Compound & System & Functional & Effective coordination number around Ti & Mean bond length of titanium atoms [Å] & Effective coordination number around O & Mean bond length of oxygen atoms [Å] \\
\hline
polar orthorhombic (Pca21) Hf0.5Zr0.5O2 with Al on 6.25% of the cation sites, Ti on 3.12% of the cation sites and compensating vacancies on 1.56% of the O sites & stress-free, one quasi-random Zr15Hf14Al2TiO63 cell & r²SCAN+rVV10 & 5.5 & 1.949 & 3.2 & 2.106 \\